Calculated properties

At the HSE06 level, Mo3Nb5 (Cmmm) shows a V/N of 17 A^3/atom.
At the HSE06 level, AgBa2NaBr6 (R3) (under 2 GPa pressure) shows a calculated direct band gap of 4.215 eV.
According to RPA@r2SCAN, IrNaAgKH6 (F-43m) (remark: doubtful: the cell and its end members may not have kept one structure) has a mixing energy relative to K2NaIrH6 and Ag2NaIrH6 in the Fm-3m structure of 22.95 meV/atom.
According to r2SCAN+SOC, FrInTe2 (P63/mmc) has a V/N of 39 A^3/atom.
At the BEEF-vdW level, VTe2 (P-3m1) (remark: doubtful: it relaxed to a cell whose proportions differ from the given one's by over 8%) shows a wavenumber of the lowest-lying optical phonon at the Brillouin zone centre (negative if imaginary) of 95.21 cm-1.
Experiment gives unstrained Ti4Bi2O11 (monoclinic, C2/c) an optical gap of 3.24 eV (powder, UV-Vis diffuse reflectance). According to HSE06, beta-Ti4Bi2O11 (uniaxial strain ∥ [010]: -1%) has a calculated bandgap of 3.6 eV.
According to r2SCAN+rVV10+SOC, Zn3Mg2S2Se3 (R3m) (remark: doubtful: it includes the strain energy of another functional's geometry) has a heat of formation of -1.1 eV per atom.
At the PBEsol level, PdZn4La (F-43m) shows a V/N of 17 A^3/atom.